Calculated properties

r2SCAN+rVV10 run on (0001) face of alpha-quartz SiO2 bearing 9.7 fluorine atoms per square nanometer, etch step (*O)2SiF2 + HF(g) + H2O(g) → (*O)SiF3 + *OH + H2O(g) (HF breaking the Si-O back bond, with H2O as the proton's relay), computational cell spanning 1.44 nm² in the surface plane (remark: one edge is a state of the slab's back) finished: vacuum-referenced highest occupied eigenvalue of the slab prior to the step = -9.36 eV, pre-reaction lowest unoccupied energy level of the slab with respect to vacuum = -2.79 eV
r2SCAN+rVV10 run on amorphous Si3N4 with NH2 and NH surface densities of 4.3 and 4.3 nm⁻², etch step (*N)SiF3 + HF(g) → *NH + SiF4(g) (HF breaking the last Si-N back bond; once the site has reacted with 2 HF), Si site with initial Si-F bond lengths of 1.57, 1.58 and 1.59 Å and Si-N of 1.68 Å, cleavage of the 1.68 Å bond, 1.16 nm² surface cell (remark: one patch of a glass that a learned potential made; one site of one small amorphous model; the reference surface relaxed to a lower form; the surface is metastable, as it has a lower form) finished: vacuum-referenced highest occupied eigenvalue of the slab prior to the step = -5.09 eV, pre-reaction lowest unoccupied energy level of the slab with respect to vacuum = -0.94 eV